DFT results

polar orthorhombic (Pca21) ZrO2 with La on 3.12% of the cation sites, Gd on 3.12% of the cation sites and compensating vacancies on 1.56% of the O sites, stress-free, one quasi-random Zr30LaGdO63 cell | LDA (remark: not checked against measurements) | bulk modulus (Voigt–Reuss–Hill average) 210 GPa | Hill average of the shear modulus, μH 100 GPa
polar o-phase ZrO2 with Ge replacing 12.5% of the cations plane by plane, in adjacent cation planes normal to its a axis, Zr28Ge4O64 periodic cell, no epitaxial constraint, relaxed lattice | r2SCAN (remark: not checked against measurements) | bulk modulus (Voigt–Reuss–Hill average) 195 GPa | Hill average of the shear modulus, μH 94 GPa
ZrO2 (polar orthorhombic, Pca2_1) co-doped with Gd on 3.12% and Sc on 3.12% of cation sites, with charge-compensating vacancies on 1.56% of the O sublattice, no applied stress, one SQS realization with cell contents Zr30GdScO63 | HSE06 (remark: not checked against measurements) | bulk modulus (Voigt–Reuss–Hill average) 204 GPa | Hill average of the shear modulus, μH 100 GPa
polar Pca2₁ phase of Hf0.5Zr0.5O2 with 6.25 cat.% La and 6.25 cat.% Ta, no applied stress, one SQS realization with cell contents Hf14Zr14La2Ta2O64 | LDA (remark: not checked against measurements) | bulk modulus (Voigt–Reuss–Hill average) 223 GPa | Hill average of the shear modulus, μH 106 GPa
polar o-HfO2 (Pca2_1) with a cation sublattice that is 12.5% Mo and 6.25% vacant, the vacancies compensating the Mo, no applied stress, one SQS realization with cell contents Hf26Mo4O64 | HSE06 (remark: not checked against measurements; uncertain, as one strain is very soft) | bulk modulus (Voigt–Reuss–Hill average) 144 GPa | Hill average of the shear modulus, μH 70 GPa
P42/nmc tetragonal HfO2 containing 12.5% lanthanum and 12.5% tantalum on the metal sites, no applied stress, one SQS realization with cell contents Hf24La4Ta4O64 | r²SCAN+rVV10 (remark: not checked against measurements; the tetragonal cell is distorted, and is tetragonal only on average) | bulk modulus (Voigt–Reuss–Hill average) 181 GPa | Hill average of the shear modulus, μH 53 GPa
aluminum–scandium co-doped tetragonal ZrO2 (P42/nmc), on 6.25% and 6.25% of cation sites respectively, with 3.12% of O sites vacant as compensation, no applied stress, one SQS realization with cell contents Zr28Al2Sc2O62 | r²SCAN+rVV10 (remark: not checked against measurements; the tetragonal cell is distorted, and is tetragonal only on average) | bulk modulus (Voigt–Reuss–Hill average) 204 GPa | Hill average of the shear modulus, μH 78 GPa
tetragonal P42/nmc ZrO2 with La substituting 6.25% of the cation sites and F substituting 3.12% of the anion sites, no applied stress, one SQS realization with cell contents Zr30La2O62F2 | r²SCAN+rVV10 (remark: not checked against measurements) | bulk modulus (Voigt–Reuss–Hill average) 187 GPa | Hill average of the shear modulus, μH 67 GPa
polar orthorhombic (Pca21) ZrO2 with C on 6.25% of the cation sites, no applied stress, one SQS realization with cell contents Zr30C2O64 | r²SCAN+rVV10 (remark: not checked against measurements) | bulk modulus (Voigt–Reuss–Hill average) 198 GPa | Hill average of the shear modulus, μH 94 GPa
polar orthorhombic (Pca21) ZrO2 with Ta on 3.12% of the cation sites and N on 1.56% of the anion sites, stress-free, one quasi-random Zr31TaO63N cell | HSE06 (remark: not checked against measurements) | bulk modulus (Voigt–Reuss–Hill average) 208 GPa | Hill average of the shear modulus, μH 109 GPa
scandium-doped HfO2 in the polar Pca2_1 phase, Sc on 6.25% of cation sites with compensating V_O on 1.56% of O sites, no applied stress, one SQS realization with cell contents Hf30Sc2O63 | PBEsol (remark: not checked against measurements) | bulk modulus (Voigt–Reuss–Hill average) 216 GPa | Hill average of the shear modulus, μH 106 GPa
tetragonal (P42/nmc) Hf0.5Zr0.5O2 with La on 6.25% of the cation sites, Ge on 3.12% of the cation sites and compensating vacancies on 1.56% of the O sites, stress-free, one quasi-random Zr15Hf14La2GeO63 cell | r²SCAN+rVV10 (remark: not checked against measurements) | bulk modulus (Voigt–Reuss–Hill average) 200 GPa | Hill average of the shear modulus, μH 66 GPa
polar orthorhombic (Pca21) HfO2 with Nb on 3.12% of the cation sites and N on 1.56% of the anion sites, no applied stress, one SQS realization with cell contents Hf31NbO63N | r²SCAN+rVV10 (remark: not checked against measurements) | bulk modulus (Voigt–Reuss–Hill average) 228 GPa | Hill average of the shear modulus, μH 121 GPa
polar Pca2₁ phase of Hf0.5Zr0.5O2 with 3.12 cat.% Al and 3.12 cat.% Ta, no applied stress, one SQS realization with cell contents Hf15Zr15AlTaO64 | LDA (remark: not checked against measurements) | bulk modulus (Voigt–Reuss–Hill average) 225 GPa | Hill average of the shear modulus, μH 112 GPa
polar orthorhombic (Pca21) Hf0.5Zr0.5O2 with La on 18.8% of the cation sites and compensating vacancies on 4.69% of the O sites, stress-free, one quasi-random Hf13Zr13La6O61 cell | r2SCAN (remark: not checked against measurements; the polar phase is strongly distorted) | bulk modulus (Voigt–Reuss–Hill average) 181 GPa | Hill average of the shear modulus, μH 79 GPa
tetragonal (P42/nmc) ZrO2 with Ca on 3.12% of the cation sites and compensating vacancies on 1.56% of the O sites, stress-free, one quasi-random Zr31CaO63 cell | r²SCAN+rVV10 (remark: not checked against measurements) | bulk modulus (Voigt–Reuss–Hill average) 189 GPa | Hill average of the shear modulus, μH 74 GPa
cadmium-doped HfO2 in the polar Pca2_1 phase, Cd on 9.38% of cation sites with compensating V_O on 4.69% of O sites, no applied stress, one SQS realization with cell contents Hf29Cd3O61 | PBEsol (remark: not checked against measurements) | bulk modulus (Voigt–Reuss–Hill average) 202 GPa | Hill average of the shear modulus, μH 87 GPa
tetragonal (P42/nmc) Hf0.5Zr0.5O2 with Zn on 9.38% of the cation sites and compensating vacancies on 4.69% of the O sites, stress-free, one quasi-random Zr15Hf14Zn3O61 cell | r²SCAN+rVV10 (remark: not checked against measurements; the tetragonal cell is distorted, and is tetragonal only on average) | bulk modulus (Voigt–Reuss–Hill average) 202 GPa | Hill average of the shear modulus, μH 84 GPa
aluminum–scandium co-doped tetragonal ZrO2 (P42/nmc), on 3.12% and 3.12% of cation sites respectively, with 1.56% of O sites vacant as compensation, no applied stress, one SQS realization with cell contents Zr30AlScO63 | r²SCAN+rVV10 (remark: not checked against measurements) | bulk modulus (Voigt–Reuss–Hill average) 188 GPa | Hill average of the shear modulus, μH 59 GPa
polar orthorhombic (Pca21) HfO2 with Gd on 3.12% of the cation sites and F on 1.56% of the anion sites, no applied stress, one SQS realization with cell contents Hf31GdO63F | r²SCAN+rVV10 (remark: not checked against measurements) | bulk modulus (Voigt–Reuss–Hill average) 225 GPa | Hill average of the shear modulus, μH 118 GPa
polar orthorhombic (Pca21) ZrO2 with Gd on 6.25% of the cation sites and Ta on 6.25% of the cation sites, stress-free, one quasi-random Zr28Gd2Ta2O64 cell | r2SCAN (remark: not checked against measurements) | bulk modulus (Voigt–Reuss–Hill average) 198 GPa | Hill average of the shear modulus, μH 102 GPa
polar orthorhombic (Pca21) Hf0.5Zr0.5O2 with Si on 3.12% of the cation sites, stress-free, one quasi-random Zr16Hf15SiO64 cell | r2SCAN (remark: not checked against measurements) | bulk modulus (Voigt–Reuss–Hill average) 209 GPa | Hill average of the shear modulus, μH 108 GPa
monoclinic (P21/c) Hf0.5Zr0.5O2 with Al on 3.12% of cation sites and F on 1.56% of anion sites, no applied stress, one SQS realization with cell contents Zr16Hf15AlO63F | r²SCAN+rVV10 (remark: not checked against measurements) | bulk modulus (Voigt–Reuss–Hill average) 186 GPa | Hill average of the shear modulus, μH 92 GPa
polar orthorhombic (Pca21) HfO2 with Sr on 6.25% of the cation sites and compensating vacancies on 3.12% of the O sites, with the dopants filling adjacent cation planes in turn, normal to the polar phase's c axis, stress-free, Hf30Sr2O62 cell | PBEsol (remark: not checked against measurements) | bulk modulus (Voigt–Reuss–Hill average) 200 GPa | Hill average of the shear modulus, μH 95 GPa
monoclinic (P21/c) ZrO2 with Al on 3.12% and Gd on 3.12% of cation sites and compensating vacancies on 1.56% of O sites, no applied stress, one SQS realization with cell contents Zr30AlGdO63 | r²SCAN+rVV10 (remark: not checked against measurements) | bulk modulus (Voigt–Reuss–Hill average) 174 GPa | Hill average of the shear modulus, μH 92 GPa
barium-doped HfO2 in the polar Pca2_1 phase, Ba on 6.25% of cation sites with compensating V_O on 3.12% of O sites, no applied stress, one SQS realization with cell contents Hf30Ba2O62 | r²SCAN+rVV10 (remark: not checked against measurements) | bulk modulus (Voigt–Reuss–Hill average) 193 GPa | Hill average of the shear modulus, μH 103 GPa
polar orthorhombic (Pca21) ZrO2 with Gd on 6.25% of the cation sites and Nb on 6.25% of the cation sites, stress-free, one quasi-random Zr28Gd2Nb2O64 cell | r2SCAN (remark: not checked against measurements) | bulk modulus (Voigt–Reuss–Hill average) 193 GPa | Hill average of the shear modulus, μH 101 GPa
polar orthorhombic (Pca21) ZrO2 with Al on 3.12% of the cation sites and F on 1.56% of the anion sites, stress-free, one quasi-random Zr31AlO63F cell | HSE06 (remark: not checked against measurements) | bulk modulus (Voigt–Reuss–Hill average) 199 GPa | Hill average of the shear modulus, μH 103 GPa
polar orthorhombic (Pca21) HfO2 with Ce on 12.5% of the cation sites, stress-free, one quasi-random Hf28Ce4O64 cell | r²SCAN+rVV10 (remark: not checked against measurements) | bulk modulus (Voigt–Reuss–Hill average) 221 GPa | Hill average of the shear modulus, μH 109 GPa
polar orthorhombic (Pca21) HfO2 with Sn on 18.8% of the cation sites, no applied stress, one SQS realization with cell contents Hf26Sn6O64 | LDA (remark: not checked against measurements; uncertain, as one strain is very soft) | bulk modulus (Voigt–Reuss–Hill average) 204 GPa | Hill average of the shear modulus, μH 111 GPa
polar orthorhombic (Pca21) ZrO2 with S on 6.25% of the anion sites, Zr32O60S4 periodic cell, no epitaxial constraint, relaxed lattice | r2SCAN (remark: not checked against measurements) | bulk modulus (Voigt–Reuss–Hill average) 189 GPa | Hill average of the shear modulus, μH 85 GPa
monoclinic (P21/c) Hf0.5Zr0.5O2 with Ga on 12.5% of the cation sites and compensating vacancies on 3.12% of the O sites, stress-free, one quasi-random Hf14Zr14Ga4O62 cell | r²SCAN+rVV10 (remark: not checked against measurements) | bulk modulus (Voigt–Reuss–Hill average) 203 GPa | Hill average of the shear modulus, μH 89 GPa